Simulation summary

Crystal & Case & Theory & Remark & Result \\
\hline
Ti substituting for Ni at the coincidence interface of NiAl(110) with Si-terminated 3C-SiC(111) & one solute atom per 1.16 nm², matched at 10:14 surface cells, rotated by 10.9°, SiC strained by 1.4% and -0.6% & RPBE & not checked against measurements; an idealized interface, with no sites tried inside the SiC & segregation energy from a substitutional site in bulk NiAl (negative if bound) (most stable site) -2.14 eV \\
tungsten atom replacing nickel at the Σ3 [1-10](111) symmetric tilt grain boundary in NiAl of CsCl type & area per solute atom of 0.57 nm² & r²SCAN & not checked against measurements & segregation energy from a substitutional site in bulk NiAl (negative if bound) (most stable site) -0.38 eV \\
Ru substituting for Ni at the coincidence interface of NiAl(110) with N-terminated wurtzite AlN(000-1) & substituting on the most open Ni site, one solute atom per 0.93 nm², matched at 8:11 surface cells, rotated by 12.4°, AlN strained by 3.7% and -2.7% & r²SCAN & not checked against measurements; an idealized interface, with no sites tried inside the AlN & segregation energy from a substitutional site in bulk NiAl (negative if bound) 0.78 eV \\